DFT results

Compound; Space group; System; Functional; Result
Ru₄Ta₃Ti; Cmmm, No. 65; -; r2SCAN+rVV10; density of states within about 0.2 eV of the Fermi energy 0.879 states/eV per atom
PtCoRuSi₆; Imm2, No. 44; +1.5% (100) biaxial strain, out-of-plane dimension fixed; DFT-PBE; calculated energy band gap 0.0 eV
VW3S7Se; P3m1; -; rev-vdW-DF2; "mass density 6.941 g/cm3; mean nearest-neighbour distance 2.412 Å; lattice parameter along the a axis 3.185 Å; cell length c 24.66 Å; average of the 6 shortest interatomic distances from the V site 2.358 Å"
Ni₃Pd; R3̄m, No. 166; ↑↓↑↓ spin stacking of (112̄0) planes; DFT-PBE; "maximum spin magnetic moment on a single atom 0.488 μ_B; ΔE relative to the ferromagnetic (FM) start 65.93 meV per Ni atom"